[r²SCAN+rVV10] trigonal Ti12Al6CN5 (P-31m, #162) (remark: doubtful: it includes the strain energy of another functional's geometry): alloy formation enthalpy from the P63/mmc parent compounds Ti2AlN and Ti2AlC = -5.219 meV per atom